Simulation summary

trigonal TiSnTe (space group No. 156) was studied in r²SCAN, where its average DOS within approximately ±0.2 eV of the Fermi level equals 0.574 states/eV per atom and its mean Fermi speed equals 4.750 10⁵ m/s.
Within GGA-PBE, hexagonal ordered TiSe0.5S0.5 (space group No. 187) is found to have an average DOS within approximately ±0.2 eV of the Fermi level of 0.548 states/eV per atom and a mean Fermi speed of 2.460 10⁵ m/s.
Within optB88-vdW, trigonal ordered ReS0.5Te1.5 (space group No. 156) is found to have an average DOS within approximately ±0.2 eV of the Fermi level of 1.092 states/eV per atom.
Within r²SCAN, TiTaRuCu (space group P4mm) is found to have an average DOS within approximately ±0.2 eV of the Fermi level of 0.563 states/eV per atom and a mean Fermi speed of 2.744 10⁵ m/s.